Computed values

Calculations on the barium lanthanum fluoride BaLaF5 (space group C2/c, no. 15) (element: F, temperature: 800, vacancies: 1) with PET-MAD corrected by r²SCAN+U, by classical dynamics yield a log10 F self-diffusivity (or upper limit) in MD simulations with a DFT-corrected force field at T = 800 K and 1% F-site vacancy concentration of -6.17 cm²/s and a log₁₀ of the MD-simulated 800 K F ionic conductivity σ (F vacancy fraction 1%, DFT-corrected machine-learning potential, may be an upper limit) of -0.85 S/cm.